Calculated properties

compound & symmetry & system & theory & remark & result \\
\hline
Cd₂Zn₃SSe₄ & #160 & - & DFT (r2SCAN) & without LO-TO splitting & highest phonon wavenumber at q = 0 (without LO–TO splitting) 317 1/cm \\
HgMg₃Te₄ & #215 & - & LAK & - & enthalpy of formation -0.73 eV/atom \\
SnSiGe₂ & #156 & ε_[11̄00] = +4.5%, uniaxial & PET-OMat-S (machine-learned potential) & - & lowest Γ-point phonon frequency excluding acoustic modes (imaginary reported as negative) 31.79 1/cm \\
CsInW₂O₈ & #164 & -2% equibiaxial strain in (101̄0) & hybrid DFT (HSE06) & - & computed minimum direct energy gap 6.298 eV \\
Al₃NPAs & #44 & ε_[010] = +0.5%, uniaxial & r2SCAN0 & - & computed bandgap energy 2.16 eV \\
SnGe₆Si & #156 & at 1 GPa & DFT (r2SCAN) & - & unit-cell parameter a 4.046 Å; lattice constant c 13.29 Å; calculated density 5.135 g/cm3; average nearest-neighbor distance 2.460 Å; d_min(Sn–first shell) 2.552 Å; distance from tin to the furthest atom in its first coordination sphere 2.598 Å \\
Rh3Pt6Zn2Cd & C2/m & - & vdW-DF2 & - & enthalpy of formation -0.21 eV/atom \\
CdHg4Se3Te2 & Imm2 & +1.6% biaxial strain in the (001) plane & DFT (r2SCAN) & - & unit-cell parameter a 4.575 Å; unit-cell parameter b 4.575 Å; lattice constant c 30.58 Å; calculated density 7.300 g/cm3; average nearest-neighbor distance 2.726 Å; d_min(Cd–first shell) 2.689 Å \\
KLiCu₂Br₄ & #23 & ε_[010] = +1%, uniaxial & hybrid DFT (HSE06) & - & lowest Γ-point phonon frequency excluding acoustic modes (imaginary reported as negative) 31.40 1/cm \\
In2Ga2As3Sb & P3m1 & at 1 GPa & DFT (r2SCAN) & without LO-TO splitting & highest phonon wavenumber at q = 0 (without LO–TO splitting) 255 1/cm \\
PbZn2HgSe2Te2 & Cm & - & DFT-PBEsol & - & transverse acoustic velocity v_T in polycrystalline form 1.260 km s⁻¹; elastic-constant Debye temperature T_D 137.5 K \\
TaWNb₂C₄ & #156 & - & DFT (r2SCAN) & - & electronic DOS in a window of about ±0.2 eV centered on the Fermi energy 0.626 states/eV per atom \\
Si₄Ge₃Sn & #8 & -3% equibiaxial strain in (001) & PET-OMAD-S (machine-learned potential) & - & strain energy 16.25 meV per atom; direction-averaged in-plane stress σ_ip (positive for tension) -3.769 GPa \\
BaGa₂SeSTe₂ & #40 & - & PBE0 & - & computed bandgap energy 2.68 eV \\
RhCu3 & Pmmm & - & PET-OMat-S (machine-learned potential) & - & atomic volume 12.5 Å3/atom \\
VFe₃O₆ & #146 & - & DFT-PBEsol & not the ground state & bulk modulus B 186 GPa \\